Simulation summary

Calculations on RbK3Na2As2 (space group P3m1) (-3% uniaxial strain along [11-20]) with DFT-HSE06 yield a mean atomic volume of 33.2 Å3/atom.

With MS1, we obtain for VPd2Au (space group No. 123) an E_form of -0.26 eV/atom.

With HSE06+D3(BJ), we obtain for SnWMoS6 (space group Cm) (+2% uniaxial strain along [010], other dimensions held) a theoretical E_gap of 0.92 eV.

With DFT-PBEsol, we obtain for SrMgAgSn2 (space group I-4m2) (+3% uniaxial strain along [001]) a theoretical E_gap of 0.00 eV.